Computed values

Within r²SCAN+rVV10, the reaction GeH4(g) → GeH3* + H* (dissociative adsorption) at two neighbouring rebonded atoms at a step's foot (bare Si and bare Si) on clean Si(001)-(2×1) surface with rebonded SB step edges (cell cross-section 4.73 nm² parallel to the surface) (remark: other bonds change too; the steps were kept buckled, though a level form with spins is lower in some methods) is found to have a zero-point correction to the activation barrier (from the adsorbed state) of -0.04 eV and a zero-point correction to the adsorption energy before reaction of 0.03 eV.